DFT results

Task: estimate the DFT-r2SCAN result for the point defect V_Ca (q = 0) in CaTcF6 (Fm-3m, #225) (32-atom cell) (remark: doubtful: the average over energy may be far from the value at the Fermi level itself, and can even change the other way).
Answer: density of states N(E) averaged over approximately E_F ± 0.4 eV 1.020 states/eV per atom

Task: estimate the DFT-r2SCAN result for Cd substituting for Mg (14-fold site) in Mg4Zn3 (P6/mmm) (1 in 24).
Answer: density of states N(E) averaged over approximately E_F ± 0.4 eV 0.292 states/eV per atom

Q: What does HSE12s give for Hg substituting for Cd in K2NaCdF6 (I4/m) (1 in 4)?
A: The density of states N(E) averaged over approximately E_F ± 0.4 eV is 0.507 states/eV per atom.

Task: estimate the WC result for Ag2IrF6 (P-31m, #162).
Answer: density of states N(E) averaged over approximately E_F ± 0.4 eV 0.638 states/eV per atom, DOS spin polarization near E_F -41.40 % and maximum atom-resolved spin moment 0.620 μ_B

Task: estimate the r2SCAN-L result for Ag19AuSn8 (P1, #1).
Answer: density of states N(E) averaged over approximately E_F ± 0.4 eV 0.311 states/eV per atom

Q: What does HSE06+D3(BJ) give for the point defect Bi_Te (site 1 of 4) in PtSTe (Pm, #6) (1 in 8)?
A: The density of states N(E) averaged over approximately E_F ± 0.4 eV is 0.160 states/eV per atom.

Q: What does DFT-r2SCAN give for GeSiC3 (Cm, #8)?
A: The density of states N(E) averaged over approximately E_F ± 0.4 eV is 0.126 states/eV per atom.

Q: What does DFT-PBEsol give for the point defect O_N (site 4 of 4) in Hf5TiN6 (P2/m, #10) (1 in 12)?
A: The density of states N(E) averaged over approximately E_F ± 0.4 eV is 0.331 states/eV per atom.

Task: estimate the DFT-r2SCAN result for Co3CuAl3 (R3m).
Answer: density of states N(E) averaged over approximately E_F ± 0.4 eV 0.578 states/eV per atom, DOS spin polarization near E_F -44.82 % and maximum atom-resolved spin moment 1.936 μ_B

Task: estimate the rev-vdW-DF2 result for the point defect Hf_Nb (next to 13 Nb and 1 Pd) in Nb2Pd (P4/nmm, #129) (1 in 16).
Answer: density of states N(E) averaged over approximately E_F ± 0.4 eV 0.878 states/eV per atom

Task: estimate the DFT-r2SCAN result for the point defect Se_O in rutile vanadium dioxide (12.5% Se).
Answer: density of states N(E) averaged over approximately E_F ± 0.4 eV 0.271 states/eV per atom, DOS spin polarization near E_F 99.55 %, net magnetic moment of the simulation cell (spin only) 4 μ_B and maximum atom-resolved spin moment 1.122 μ_B

Q: What does DFT-PBEsol give for CaPd12Sn3 (P4/mmm)?
A: The density of states N(E) averaged over approximately E_F ± 0.4 eV is 0.559 states/eV per atom, the polycrystalline shear modulus in the Voigt-Reuss-Hill approximation is 55.67 GPa, the Young's modulus (Voigt–Reuss–Hill average) is 149.5 GPa, the stiffness matrix element C11 is 204.7 GPa, the stiffness matrix element C12 is 134.4 GPa and the stiffness matrix element C13 is 135.6 GPa.

Task: estimate the HSE12s result for the point defect Pd_Ti (q = 0) (site 1 of 2) in Ti2Pt3Pd3 (P6_3/mmc, #194) (48-atom cell).
Answer: density of states N(E) averaged over approximately E_F ± 0.4 eV 0.306 states/eV per atom

Q: What does DFT-PBEsol give for La2Ir4GeAs3 (P-4m2, #115)?
A: The density of states N(E) averaged over approximately E_F ± 0.4 eV is 0.528 states/eV per atom.

Task: estimate the DFT-r2SCAN result for Mg4La2NdAg4 (Immm, #71).
Answer: density of states N(E) averaged over approximately E_F ± 0.4 eV 1.517 states/eV per atom, DOS spin polarization near E_F 55.53 % and maximum atom-resolved spin moment 3.199 μ_B

Task: estimate the DFT-r2SCAN result for the point defect V_Ti (q = 0) in MgTi2Rh3 (P4/mmm, #123) (24-atom cell).
Answer: density of states N(E) averaged over approximately E_F ± 0.4 eV 0.435 states/eV per atom